crystal & space group & method & shear modulus [GPa] & Young's modulus [GPa] \\
\hline
NiHf11O24 & P-1 & DFT (r2SCAN) & 98 & 255 \\
NdLa$_{3}$Si$_{4}$O$_{5}$N$_{6}$ & P2$_{1}$3 & DFT (PBEsol) & 53 & 140 \\